Calculated properties

V₂Al in Cmcm, no. 63 by AM05 -> electronic DOS in a window of about ±0.2 eV centered on the Fermi energy 0.894 states/eV per atom, relative energy E_rel (reference: I4/mmm structure) 31.87 meV per atom
WAs in Cmcm, -1.5% biaxial strain in the (001) plane by PET-OMAD-S (machine-learned potential) -> average volume per atom 15.4 A^3/atom
MgSc₂O₄ in Cmce, no. 64, on the lattice of MgLu2O4 by HSE06+BSE -> lowest direct exciton binding energy 0.540 eV, n(589 nm) with excitonic effects 2.108
W₂V₂STe₇ in P3m1, no. 156 by DFT (LDA) -> net magnetic moment μ 0.13 Bohr magnetons per atom
NbCo₄Al₃ in I4/mmm, no. 139 by DFT-PBEsol -> net magnetic moment μ 0.26 Bohr magnetons per atom
Sc₂In₂GaN₅ in R3m, no. 160, at 10 GPa by DFT-PBEsol (remark: doubtful) -> direction-averaged hole mass m_h (harmonic mean) 0.439 m0
UNi₂Si₂ in I4/mmm, no. 139 by DFT (r2SCAN) (remark: doubtful: the cells may be in different spin or electronic states, so their differences needn't come from the stated change) -> net magnetic moment μ 0.07 Bohr magnetons per atom
LaMnGe in Pmmn, no. 59, spins up-down-up-down by DFT (r2SCAN) -> net magnetic moment μ 0.00 Bohr magnetons per atom
Fe₆GaAl in P4/mmm, no. 123 by SevenNet-0 (machine-learned potential) -> second-order elastic constant C44 103.3 GPa, ν_H 0.350
Bi2SnGeSb2Te8 in Pm by hybrid DFT (HSE06) -> computed electronic band gap 0.72 eV
AuNCO in Cmcm by evGW0@r2SCAN -> computed lowest direct band-gap energy E_dir 2.344 eV
Ga₄Se₃S in P6₃mc, no. 186, at 4.5 GPa by rev-vdW-DF2 -> CBM effective mass 0.37 m0
Y₃Zn₂Ga in P3̄m1, no. 164, +2.4% biaxial strain in the (0001) plane, other dimensions held by hybrid DFT (HSE06) -> computed electronic band gap 0.00 eV
CdIn₂GeP₄ in I4̄2m, no. 121 by DFT (r2SCAN) -> direction-averaged hole mass m_h (harmonic mean) 0.201 m0
BaCoSn3 in I4mm by SevenNet-l3i5 (machine-learned potential) -> E_f -0.39 eV per atom
MgHg₅Te₆ in P3m1, no. 156 by DFT (r2SCAN) -> E_f -0.33 eV per atom